First-principles data

When octafluorocyclobutane adsorbed on Si(111), with one CH3 on each top Si atom (adsorbed without dissociation, 0.87/nm²) is calculated with r2SCAN+rVV10, the shortest nonbonded distance from adsorbate F to surface H is 2.65 Å.